Compound & Case & Method & Remark & Defect level (+1/0) above E$_{V}$ of silicon [eV] & Defect level (0/-1) above E$_{V}$ of silicon [eV] \\
\hline
Si-site Pt complexed with H in the vicinity of the Si(001)–SiO$_{2}$ interface & 3.6 Å deep in Si, measured from interface 1 & HSE06 & one site in one model; not checked against measurements & 0.22 & 0.55 \\